When Ba2CrO4 [P21/c] is calculated with r2SCAN+U, the spontaneous electric polarisation (Ps) is 0.0 μC/cm². We ran r2SCAN meta-GGA on monoclinic CaSbF5 [Cc, No. 9] and found that its spontaneous electric polarisation (Ps) is 29.8 μC/cm², its upper limit of the energy barrier to polarisation reversal is 78.9 meV atom⁻¹, its polar double-well depth (upper bound) is 18.9 meV atom⁻¹, its upper bound on the ideal switching field is 92.4 MV/cm and its E_nonpolar − E_polar is 18.9 meV atom⁻¹. When hexagonal ordered W0.75Mo0.25Se2 [P-6m2, No. 187] is calculated with r2SCAN+rVV10, the spontaneous electric polarisation (Ps) is 0.0 μC/cm². When orthorhombic Li3AlGeO5 [Pna21, No. 33] is calculated with r2SCAN meta-GGA, the spontaneous electric polarisation (Ps) is 85.3 μC/cm², the upper limit of the energy barrier to polarisation reversal is 57.7 meV atom⁻¹, the polar double-well depth (upper bound) is 53.6 meV atom⁻¹, the upper bound on the ideal switching field is 30.2 MV/cm and the E_nonpolar − E_polar is 53.6 meV atom⁻¹. When monoclinic C13H11CdCl2NO5 [P21, No. 4] is calculated with r2SCAN+rVV10, the spontaneous electric polarisation (Ps) is 1.8 μC/cm², the upper limit of the energy barrier to polarisation reversal is 2.6 meV atom⁻¹, the polar double-well depth (upper bound) is 2.6 meV atom⁻¹, the upper bound on the ideal switching field is 33.3 MV/cm and the E_nonpolar − E_polar is 2.6 meV atom⁻¹. We ran r2SCAN+rVV10 on C6H14O6 [P21] and found that its spontaneous electric polarisation (Ps) is 20.8 μC/cm², its upper limit of the energy barrier to polarisation reversal is 35.3 meV atom⁻¹, its polar double-well depth (upper bound) is 33.6 meV atom⁻¹, its upper bound on the ideal switching field is 111 MV/cm and its E_nonpolar − E_polar is 33.6 meV atom⁻¹. We ran r2SCAN+rVV10 on orthorhombic Mg3MnTe4 [Pmn21, No. 31] and found that its spontaneous electric polarisation (Ps) is 44.4 μC/cm², its upper limit of the energy barrier to polarisation reversal is 86.0 meV atom⁻¹, its polar double-well depth (upper bound) is 86.0 meV atom⁻¹, its upper bound on the ideal switching field is 26.6 MV/cm and its E_nonpolar − E_polar is 86.0 meV atom⁻¹. As measured, AlN (P63mc) has a spontaneous polarisation of 5.5 μC/cm² (wurtzite, along c, magnitude, from stacking fault potential, uncertainty 0.032, electron holography). We ran r2SCAN meta-GGA on wurtzite aluminum nitride [P63mc, No. 186] and found that its spontaneous electric polarisation (Ps) is 135 μC/cm², its upper limit of the energy barrier to polarisation reversal is 119 meV atom⁻¹, its polar double-well depth (upper bound) is 112 meV atom⁻¹, its upper bound on the ideal switching field is 37.7 MV/cm and its E_nonpolar − E_polar is 112 meV atom⁻¹. We ran r2SCAN meta-GGA on trigonal Pb3Zr2TiO9 [P3m1, No. 156] and found that its spontaneous electric polarisation (Ps) is 75.9 μC/cm², its upper limit of the energy barrier to polarisation reversal is 33.2 meV atom⁻¹, its polar double-well depth (upper bound) is 33.2 meV atom⁻¹, its upper bound on the ideal switching field is 7.8 MV/cm and its E_nonpolar − E_polar is 33.2 meV atom⁻¹. When monoclinic Bi6MgO8(SO4)2 [C2, No. 5] is calculated with r2SCAN meta-GGA, the spontaneous electric polarisation (Ps) is 36.2 μC/cm², the upper limit of the energy barrier to polarisation reversal is 40.4 meV atom⁻¹, the polar double-well depth (upper bound) is 40.4 meV atom⁻¹, the upper bound on the ideal switching field is 20.4 MV/cm and the E_nonpolar − E_polar is 40.4 meV atom⁻¹. We ran r2SCAN meta-GGA on triclinic CeHf3O8 [P1, No. 1] and found that its spontaneous electric polarisation (Ps) is 44.9 μC/cm², its upper limit of the energy barrier to polarisation reversal is 90.7 meV atom⁻¹, its polar double-well depth (upper bound) is 90.7 meV atom⁻¹, its upper bound on the ideal switching field is 54.9 MV/cm and its E_nonpolar − E_polar is 90.7 meV atom⁻¹. When Sr2MnAlO5 [Ima2] is calculated with r2SCAN+U, the spontaneous electric polarisation (Ps) is 2.3 μC/cm² and the upper limit of the energy barrier to polarisation reversal is 15.7 meV atom⁻¹. When orthorhombic SrCaMgSbAs [Cmc21, No. 36] is calculated with r2SCAN+rVV10, the spontaneous electric polarisation (Ps) is 22.2 μC/cm², the upper limit of the energy barrier to polarisation reversal is 54.0 meV atom⁻¹, the polar double-well depth (upper bound) is 54.0 meV atom⁻¹, the upper bound on the ideal switching field is 22.2 MV/cm and the E_nonpolar − E_polar is 54.0 meV atom⁻¹. When hexagonal zinc indium sulfide [P63mc, No. 186] is calculated with r2SCAN+rVV10, the spontaneous electric polarisation (Ps) is 21.1 μC/cm², the upper limit of the energy barrier to polarisation reversal is 25.8 meV atom⁻¹, the polar double-well depth (upper bound) is 25.8 meV atom⁻¹, the upper bound on the ideal switching field is 29.8 MV/cm and the E_nonpolar − E_polar is 25.8 meV atom⁻¹. We ran r2SCAN meta-GGA on trigonal YSiBO5 [P31, No. 144] and found that its spontaneous electric polarisation (Ps) is 4.2 μC/cm², its upper limit of the energy barrier to polarisation reversal is 17.1 meV atom⁻¹, its polar double-well depth (upper bound) is 17.1 meV atom⁻¹, its upper bound on the ideal switching field is 104 MV/cm and its E_nonpolar − E_polar is 17.1 meV atom⁻¹. We ran r2SCAN+rVV10 on monoclinic BaSnS2 [Pm, No. 6] and found that its spontaneous electric polarisation (Ps) is 58.4 μC/cm², its upper limit of the energy barrier to polarisation reversal is 143 meV atom⁻¹, its polar double-well depth (upper bound) is 143 meV atom⁻¹, its upper bound on the ideal switching field is 28.3 MV/cm and its E_nonpolar − E_polar is 143 meV atom⁻¹. When protoenstatite (magnesium metasilicate) is calculated with r2SCAN meta-GGA, the spontaneous electric polarisation (Ps) is 0.0 μC/cm². In the lab, SbSBr (phase not stated) shows a spontaneous polarisation of 7.5 μC/cm² (approximate, ferroelectric phase). We ran r2SCAN+rVV10 on orthorhombic antimony sulfobromide (SbSBr) [Pnma, No. 62] and found that its spontaneous electric polarisation (Ps) is 0.0 μC/cm². When orthorhombic Ca2ScAlS5 [Cmc21, No. 36] is calculated with r2SCAN meta-GGA, the spontaneous electric polarisation (Ps) is 38.2 μC/cm², the upper limit of the energy barrier to polarisation reversal is 171 meV atom⁻¹, the polar double-well depth (upper bound) is 159 meV atom⁻¹, the upper bound on the ideal switching field is 87.3 MV/cm and the E_nonpolar − E_polar is 159 meV atom⁻¹. We ran r2SCAN+rVV10 on rhombohedral Mg3In2S6 [R3, No. 146] and found that its spontaneous electric polarisation (Ps) is 52.1 μC/cm², its upper limit of the energy barrier to polarisation reversal is 28.7 meV atom⁻¹, its polar double-well depth (upper bound) is 17.6 meV atom⁻¹, its upper bound on the ideal switching field is 14.0 MV/cm and its E_nonpolar − E_polar is 17.6 meV atom⁻¹. We ran r2SCAN+U on orthorhombic Ca2BiMnO6 [Cmc21, No. 36] and found that its spontaneous electric polarisation (Ps) is 16.9 μC/cm² and its upper limit of the energy barrier to polarisation reversal is 68.8 meV atom⁻¹. We ran r2SCAN+rVV10 on Bi4MgS7 [Cm] and found that its spontaneous electric polarisation (Ps) is 0.9 μC/cm², its upper limit of the energy barrier to polarisation reversal is 14.0 meV atom⁻¹, its polar double-well depth (upper bound) is -13.7 meV atom⁻¹ and its E_nonpolar − E_polar is -13.7 meV atom⁻¹. We ran r2SCAN meta-GGA on MgZnS2 [Pmc21] and found that its spontaneous electric polarisation (Ps) is 59.3 μC/cm², its upper limit of the energy barrier to polarisation reversal is 113 meV atom⁻¹, its polar double-well depth (upper bound) is 113 meV atom⁻¹, its upper bound on the ideal switching field is 28.9 MV/cm and its E_nonpolar − E_polar is 113 meV atom⁻¹. When wurtzite-derived Mg2SbN3 [Cmc21, No. 36] is calculated with r2SCAN meta-GGA, the spontaneous electric polarisation (Ps) is 105 μC/cm², the upper limit of the energy barrier to polarisation reversal is 57.7 meV atom⁻¹, the polar double-well depth (upper bound) is 48.4 meV atom⁻¹, the upper bound on the ideal switching field is 21.3 MV/cm and the E_nonpolar − E_polar is 48.4 meV atom⁻¹. When hexagonal Gd3WO6(BO3) [P63, No. 173] is calculated with r2SCAN meta-GGA, the spontaneous electric polarisation (Ps) is 47.2 μC/cm², the upper limit of the energy barrier to polarisation reversal is 46.1 meV atom⁻¹, the polar double-well depth (upper bound) is 46.1 meV atom⁻¹, the upper bound on the ideal switching field is 21.8 MV/cm and the E_nonpolar − E_polar is 46.1 meV atom⁻¹. We ran r2SCAN meta-GGA on Sr2LaTaN4 [Pmn21] and found that its spontaneous electric polarisation (Ps) is 66.5 μC/cm², its upper limit of the energy barrier to polarisation reversal is 130 meV atom⁻¹, its polar double-well depth (upper bound) is 130 meV atom⁻¹, its upper bound on the ideal switching field is 27.9 MV/cm and its E_nonpolar − E_polar is 130 meV atom⁻¹. When rhombohedral Bi2MnTiO6 [R3, No. 146] is calculated with r2SCAN+U, the spontaneous electric polarisation (Ps) is 109 μC/cm², the upper limit of the energy barrier to polarisation reversal is 76.2 meV atom⁻¹, the polar double-well depth (upper bound) is 29.5 meV atom⁻¹, the upper bound on the ideal switching field is 30.3 MV/cm and the E_nonpolar − E_polar is 29.5 meV atom⁻¹. We ran r2SCAN+U on orthorhombic lithium hexafluoroferrate and found that its spontaneous electric polarisation (Ps) is 0.0 μC/cm², its upper limit of the energy barrier to polarisation reversal is 13.9 meV atom⁻¹, its polar double-well depth (upper bound) is 13.9 meV atom⁻¹ and its E_nonpolar − E_polar is 13.9 meV atom⁻¹. We ran r2SCAN meta-GGA on hexagonal gadolinium indate and found that its spontaneous electric polarisation (Ps) is 7.9 μC/cm², its upper limit of the energy barrier to polarisation reversal is 19.6 meV atom⁻¹, its polar double-well depth (upper bound) is 19.6 meV atom⁻¹, its upper bound on the ideal switching field is 42.4 MV/cm and its E_nonpolar − E_polar is 19.6 meV atom⁻¹. When Ba2YInSe5 [Cmc21] is calculated with r2SCAN+rVV10, the spontaneous electric polarisation (Ps) is 27.8 μC/cm², the upper limit of the energy barrier to polarisation reversal is 153 meV atom⁻¹, the polar double-well depth (upper bound) is 153 meV atom⁻¹, the upper bound on the ideal switching field is 71.3 MV/cm and the E_nonpolar − E_polar is 153 meV atom⁻¹. When Ca2YSbO6 [R3] is calculated with r2SCAN meta-GGA, the spontaneous electric polarisation (Ps) is 40.5 μC/cm², the upper limit of the energy barrier to polarisation reversal is 10.3 meV atom⁻¹, the polar double-well depth (upper bound) is 3.8 meV atom⁻¹, the upper bound on the ideal switching field is 11.0 MV/cm and the E_nonpolar − E_polar is 3.8 meV atom⁻¹. When hexagonal zirconium disulfide (ZrS2) [P63mc, No. 186] is calculated with r2SCAN+rVV10, the spontaneous electric polarisation (Ps) is 0.0 μC/cm², the upper limit of the energy barrier to polarisation reversal is 4.2 meV atom⁻¹, the polar double-well depth (upper bound) is 4.2 meV atom⁻¹ and the E_nonpolar − E_polar is 4.2 meV atom⁻¹.